First-principles data

Compound, Symmetry, System, Theory, Remark, Total spin moment m_s of the cell [μ_B], Maximum site-projected spin moment [μ_B]
ScSb3Se3Te3, Cm, "Pb incorporated on the Sb sublattice (site 2 of 3), 1/9 substitution", DD-RSH-CAM, doubtful, 0.500, 0.079
La2W2O9, P-1, "Ta substituting for W (5-fold site), 1 in 4", r²SCAN+D3(BJ), -, 1, 0.472
Rb2CrH5, P4/mmm, "neutral Cr vacancy defect, 32-atom host supercell", DFT (PBEsol), not the ground state, 10, 2.605
Cs2Te3, Immm, "Sb incorporated on the Te sublattice (4-fold site), 1/21 substitution", DFT-LDA, -, 1, 0.563
Cd4Zn4S5Te3, P3m1, "neutral Te vacancy defect (next to 4 Zn), 48-atom host supercell", DFT (PBEsol), doubtful, 0.144, 0.026
AcTlI, -, "neutral I vacancy in a sheet, 24-atom cell", DFT (PBEsol), -, 1, 0.061
HfTiBr6, P-31m, "neutral interstitial H, 24-atom host supercell", HSEsol, -, 3, 1.492
Sr3NiPbO6, R-3c, "Se incorporated on the O sublattice, 1/24 substitution", DFT (r2SCAN), -, 8, 1.629
Tl2ZrBr6, R-3, "Cd incorporated on the Tl sublattice, 1/8 substitution", optB86b-vdW, -, 0.997, 0.264
LaCuO3, R-3c, "Mn incorporated on the Cu sublattice, 1/8 substitution", HSE12, -, 4, 2.652
Mg2Zn6S7Se, Cm, "neutral Mg vacancy defect (site 2 of 2), 32-atom host supercell", r²SCAN+rVV10, "doubtful: the moment doesn't fit the electron count, so bands are partly filled on this k-mesh", 1.851, 0.387
chalcopyrite magnesium germanium arsenide, -, "vanadium incorporated on the Ge sublattice, 1/8 substitution", DFT (PBEsol), -, 1, 0.943
Hf2TiGeO8, Pmmm, "neutral Hf vacancy (site 1 of 2), 36-atom cell", DFT-LDA, "doubtful: the moment doesn't fit the electron count, so bands are partly filled on this k-mesh", 3.689, 0.381
In4P3Sb, P1, "Sn incorporated on the Sb sublattice, 1/4 substitution", r²SCAN+D3(BJ), "doubtful: the moment doesn't fit the electron count, so bands are partly filled on this k-mesh", 0.667, 0.106
Hf3SnS4Se4, P3m1, "Br incorporated on the S sublattice (site 2 of 4), 1/12 substitution", r²SCAN+D3(BJ), "doubtful: the moment doesn't fit the electron count, so bands are partly filled on this k-mesh", 0.560, 0.099
manganese hexafluorotitanate (MnTiF6), Fm-3m, "neutral Mn vacancy defect, 32-atom host supercell", r²SCAN+rVV10, -, 13, 3.814